gaseous TeHEt, name: ethylhydridotellurium; binary-encounter-Bethe (BEB) theory on Hartree-Fock orbitals with an ωB97M-V threshold (remark: not checked against measurements); peak total electron-impact ionisation cross-section 11.3 Å²; electron energy E_max at peak ionization cross section 62 eV
ruthenium (0001) bearing a complete H adlayer in the fcc positions, N atom (in C11H24HfN3, which has no bond to the surface; bonded to 2 C and Hf; one of 2 alike) of reacted HfCp(NMe2)3 (turned into C11H24HfN3 (with H from the slab, with no bond to the surface)), areal coverage of 0.99 per square nanometer; RPBE ΔSCF on r2SCAN+rVV10 geometries (remark: its lab check passed, but had no case like this; other products may be lower; the hole is probably overscreened in this small cell; a charge-transfer final state, so the main line may lie higher); binding energy of the N 1s photoemission line (zero at the Fermi level, calibrated using one measured line) 399.20 eV
P42/nmc tetragonal Hf0.5Zr0.5O2, Eu on 18.8% of cation sites, compensating O vacancies on 4.69% of O sites, σ = 0, single SQS configuration, Hf13Zr13Eu6O61; r2SCAN+rVV10 (remark: not checked against measurements; the tetragonal cell is distorted, and is tetragonal only on average; nearer to cubic than to tetragonal); B_VRH 207 GPa; Hill-averaged shear modulus 85 GPa
RuAl(110) with 1.0 bromine atoms per square nanometre on the terrace, etch step *AlBr + *Br → AlBr2(g) (the Al is an adatom, and takes Br from the terrace), 1.00 nm² surface cell; RPBE//r2SCAN+rVV10 (remark: not checked against measurements; its electronic state is in doubt; r2SCAN+rVV10's magnetism here may be an artefact; the open-shell product is less sure); net reaction energy after product desorption 3.04 eV; E_des of the gaseous product 2.72 eV
initially bare GaN(10-10), after adsorbing 12.2 F per nm², reaction F(g) → F(surface), 0.99 nm² cell; RPBE//r2SCAN+rVV10 (remark: not checked against measurements; a rebuilt layer, which a real surface needn't reach); coverage-averaged reaction energy, 0 → this coverage -3.95 eV
alpha-cristobalite SiO2 (101) surface, single silanol coverage 4.9 /nm², reaction O-Zr(C5H5)(NMe2)2* + H → O-Zr(C5H5)(NMe2)* + HNMe2 (ligand's removal by a hydrogen atom; following O-H* + ZrCp(NMe2)3 → O-Zr(C5H5)(NMe2)2* + HNMe2; the grafted Zr is bonded to one O of the surface), 1.63 nm² surface cell; rev-vdW-DF2//r2SCAN+rVV10 (remark: not checked against measurements); ETS − E(separated reactants) -0.53 eV
H-saturated Ge(100)-2×1 (two H per dimer, one on each Ge), band of the Ge-H stretch of GeH bonded to three Ge (3 modes per cell) at the reacting site before the step Ge-H* + MoO2Cl2 → Ge-MoO2Cl* + HCl, cell area 1.3 nm²; r2SCAN+rVV10; average length of the bonds undergoing the stretching vibration 1.541 angstrom; interatomic force constant along the bond axis, from the Cartesian Hessian 15.0 eV/Å²
the gas-phase ion-pair formation e⁻ + ZrCp(NH2)3 → ZrCp(NH2)2⁺ + NH2⁻ + e⁻; ωB97M-V//ωB97X-D3(BJ) (remark: not checked against measurements); Eth (thermochemical, 0 K) 8.95 eV
gas-phase dissociation Nb(NtBu)Cl2⁺ → Nb(NtBu)Cl⁺ + Cl; ωB97M-V//ωB97X-D3(BJ) (remark: not checked against measurements); dissociation energy D_0 4.12 eV
single Cu adatom on the Cu_0.75Sn_0.25 surface alloy on Cu(100) (alloyed in the top layer only); r2SCAN+rVV10 (remark: the adatom is partly embedded, or the surface buckles under it; probably depends on the cell's size; the added element's arrangement is assumed); ΔE for adatom–surface atom exchange -0.301 eV
CO2(ads) → CO(ads) + O(ads) on Ir(111) at an O precoverage of 5.8 nm⁻², surface cell area 1.03 nm²; harmonic transition-state theory on rev-vdW-DF2 (remark: this method missed its lab check on clean surfaces' barriers; the barrier may be too high, as the path starts above the reactants' lowest state); log10 of the forward rate constant in s⁻¹ at 200 °C 1.9; log10 of the forward rate constant in s⁻¹ at 300 °C 3.4; log10 of the forward rate constant in s⁻¹ at 400 °C 4.5; 300 °C reverse rate constant per site at unit coverages, log10(k/s⁻¹) 3.0; log₁₀ of the reaction probability per gas-surface collision at 300 °C, without blocking by the layer -8.8
baddeleyite (zirconia), zirconium-site vacancy (VZr), charge -3, spin 1/2, about C1 symmetry, nucleus: Zr with 7 O at 2.07 to 2.25 Å, 3.2 Å from the atom with the most spin; PBEsol on HSE06 geometries (remark: this charge is never the stable one; the isotropic part is numerically unsure by about 3 MHz; the isotropic part lacks core polarization); isotropic component of the ⁹¹Zr hyperfine tensor 2.42 MHz
short-circuited Pt(111)/wurtzite Al0.67Sc0.33N(0001)/Pt(111) capacitor, 8 cation planes thick, ordered alloy with zigzag chains of the rarer cation, fcc Pt strained to fit the film, abrupt single-domain model, with 1/3 H added for each outermost cation at its top interface, polarized toward the top interface; LDA on r2SCAN+rVV10 geometries (remark: not checked against measurements); internal electric field along the film normal (positive along the polarization) 1.3 MV/cm
wet chemical oxidation of the In-As bond in InAs (cluster model In(OH)2(H2O)-AsH2) by HO2⁻ in water, multistep oxidation in 1 M etchant with 3 extra explicit solvent waters; ωB97M-V/SMD//B3LYP-D4 (remark: this method missed its lab check; includes the metal's uptake of water; the metal may hold too few waters); electronic complexation energy (reactant complex minus separated reactants) -107.4 kJ mol⁻¹; electronic energy of the intermediate relative to the separated reactants (with the bond whole and no new group other than water on the metal after the oxidant has split) -346.1 kJ/mol; electronic energy of the second saddle point (In-As breaking) relative to the separated-reactant asymptote -341.5 kJ mol⁻¹; electronic energy of the product complex relative to the isolated reactants -371.1 kJ mol⁻¹
freestanding anatase-phase (I41/amd) TiO2 nanosheet with (112) faces and 6 cation layers, H2O uptake: 3 per 29 Å² per face; HSE06 on r2SCAN+rVV10 geometries (remark: not checked against measurements; some molecules are loosely bound and turn easily; sensitive to the arrangement of H; the k-mesh can miss a band edge); E_vac − E_CBM(bulk) averaged over both faces 4.16 eV
amorphous ternary oxide containing gallium and zinc in a mole ratio of 1 to 1, H atom (neighbours Zn at 1.69 Å (which has 3 O), Zn at 1.69 Å (3 O); nearest O at 2.68 and 2.79 Å) at an O vacancy holding one H (charge 0; as H on metal; the missing O was bonded to 2 Ga and 2 Zn; nearest metals Zn at 1.9 Å, Zn at 2.0 Å, Ga at 2.4 Å, Ga at 2.4 Å and Zn at 3.1 Å); LAK on r2SCAN geometries (remark: a learned potential made the glass; this form is never the stable one in HSE06); s-orbital spin population in the atom's PAW sphere 0.002 electrons